Calculated properties

When Ti5WFe4 in P4/mmm is calculated with r2SCAN, the bulk modulus B_0 is 204 GPa.

We ran r2SCAN on Zr3Ti in Cmcm, #63 and found that its distance between nearest titanium atoms is 3.09 Å, its first-neighbor distance r(Zr–Ti) is 3.10 Å and its distance between nearest zirconium atoms is 3.12 Å.

We ran r2SCAN on Pd2AsTe in P2_1/c, #14 and found that its per-atom electron population of the occupied Te(5s) states is 1.8, its centroid of the occupied Te 5s PDOS (E_F = 0) is -11.95 eV, its per-atom electron population of the occupied Te(5p) states is 4.1 and its centroid of the occupied Te 5p PDOS (E_F = 0) is -3.86 eV.

When LaTiBi3 in Pbcm, #57 is calculated with r2SCAN+rVV10, the zz component of the La electric-field-gradient tensor in its principal axis system is -4.13 ×10²¹ V/m², the η_Q(La) is 0.68, the modulus of the lanthanum nuclear quadrupole coupling e²Qq/h is 20.6 MHz, the highest nuclear quadrupole resonance frequency of lanthanum is 4.20 MHz, the zz component of the Ti electric-field-gradient tensor in its principal axis system is -3.31 ×10²¹ V/m² and the η_Q(Ti) is 0.21.